First-principles data

Al$_5$Ga$_4$Cs$_3$ (space group #119) was studied in HSE06, where its computed band gap equals 0.31 eV.
GdFe(CN)$_6$·4H$_2$O (space group #63) was studied in r2SCAN+rVV10, where its computed least direct gap equals 0.73 eV.
Within r2SCAN shifted to the HSE06 gap, KRbAs$_2$O$_6$ (space group #15) is found to have a refractive index at 589 nm (along c) of 1.62, a refractive index at 589 nm (along b) of 1.67 and a refractive index at 589 nm (along a) of 1.69.
Within r²SCAN, Ti$_4$C$_2$As (space group #63) is found to have an interband ε2 (0.5 eV) of 47, an interband ε2 (0.75 eV) of 46, an interband ε2 (1 eV) of 36, an interband ε2 (1.25 eV) of 26, an interband ε2 (1.5 eV) of 20 and an interband ε2 (2 eV) of 14.